Crystal & Symmetry & Case & Functional & Remark & Result \\
\hline
pseudomorphic Ag film on Mg(0001) & - & 2 monolayers & r2SCAN+rVV10 & - & work function 4.22 eV; shortest distance from the first layer to substrate Mg 2.82 Å; magnitude of the top layer's Hirshfeld spin moment per atom 0.00 μB; top layer's d-band centre relative to the Fermi level -4.17 eV \\
pseudomorphic Rh film on Hf(0001) & - & 2 monolayers & r2SCAN+rVV10 & the slab's magnetism may be an artefact & work function 4.58 eV; shortest distance from the first layer to substrate Hf 2.64 Å; magnitude of the top layer's Hirshfeld spin moment per atom 1.48 μB; top layer's d-band centre relative to the Fermi level -1.47 eV \\
nickel disilicide & No. 225 & freestanding (100) thin film (t = 0.45 nm), 3 atomic layers, both faces Si-terminated & PBEsol on rescaled r2SCAN geometries & this method missed its lab check on elements' work functions & work function 4.74 eV \\
an adlayer of CH3O on Co(0001) & - & 0.85 nm² cell & rev-vdW-DF2 & - & work function (1.2 per nm²) 4.57 eV; mean Bader charge per adsorbate (1.2 per nm²) -0.54 e; work function (2.4 per nm²) 4.06 eV; mean Bader charge per adsorbate (2.4 per nm²) -0.56 e; work function (3.5 per nm²) 3.67 eV; mean Bader charge per adsorbate (3.5 per nm²) -0.57 e \\
clean Mo(110) surface after uptake of 10.7 H atoms/nm² & - & 0.84 nm² cell & rev-vdW-DF2//r2SCAN+rVV10 & r2SCAN+rVV10 missed its lab check on level shifts & work function 4.85 eV; change in work function from the unmodified surface 0.08 eV \\
molybdenum disilicide & No. 139 & freestanding (001) thin film (t = 0.78 nm), 6 atomic layers, both faces Si-terminated and cut 1.29 Å above the next Mo layer, with 9.7 H atoms/nm² adsorbed in an ordered layer on the top face & PBEsol on rescaled r2SCAN geometries & this method missed its lab check on elements' work functions & work function (mean of the top and bottom faces) 4.59 eV \\
pseudomorphic Os film on Ir(110) & - & 1 monolayer & r2SCAN+rVV10 & - & work function 4.76 eV; shortest distance from the first layer to substrate Ir 2.58 Å; Bader charge per atom of the first layer 0.16 e; magnitude of the top layer's Hirshfeld spin moment per atom 0.45 μB; top layer's d-band centre relative to the Fermi level -1.84 eV \\
pseudomorphic Pb film on W(100) & - & 3 monolayers & r2SCAN+rVV10 & the slab's magnetism may be an artefact & work function 3.92 eV; shortest distance from the first layer to substrate W 3.06 Å; Bader charge per atom of the first layer -0.12 e; magnitude of the top layer's Hirshfeld spin moment per atom 0.00 μB \\
pseudomorphic Co overlayer on clean TiC(100) & - & 2 monolayers & r2SCAN+rVV10 & - & work function 4.14 eV; shortest distance from the first layer to substrate C 1.93 Å; Bader charge per atom of the first layer 0.04 e; magnitude of the top layer's Hirshfeld spin moment per atom 2.16 μB; top layer's d-band centre relative to the Fermi level -1.88 eV \\
an adlayer of CHC on Pt(111) & - & 1.29 nm² cell & rev-vdW-DF2 & the surface itself rearranges & work function (6.2 per nm²) 4.16 eV; mean Bader charge per adsorbate (6.2 per nm²) -0.30 e \\
pseudomorphic W film on Ta(100) & - & 3 monolayers & r2SCAN+rVV10 & - & work function 4.05 eV; shortest distance from the first layer to substrate Ta 2.78 Å; Bader charge per atom of the first layer -0.33 e; magnitude of the top layer's Hirshfeld spin moment per atom 0.65 μB; top layer's d-band centre relative to the Fermi level 0.13 eV \\
niobium arsenide & No. 109 & freestanding (001) thin film (t = 1.18 nm), 8 atomic layers, unlike faces with the top one Nb-terminated, with 8.3 O atoms/nm² adsorbed in an ordered layer on the top face & RPBE on rescaled r2SCAN geometries & this method missed its lab check on elements' work functions & work function (mean of the top and bottom faces) 5.05 eV \\